formula & space group & system & method & remark & result \\
\hline
monoclinic HfO2 & P21/c & Sc on Hf's site next to interstitial F & HSE & Sc_Hf–F_i can rearrange into a lower defect; F_i can rearrange into a lower defect & binding energy (positive if they attract) (Fermi level at mid-gap) -0.12 eV; binding energy (positive if they attract) (Fermi level at the conduction band's bottom) -0.12 eV \\
InAs$_{0.756}$Sb$_{0.244}$ & F-43m, no. 216 & random alloy & r2SCAN+rVV10 & - & volume 29.6 Å³ per atom \\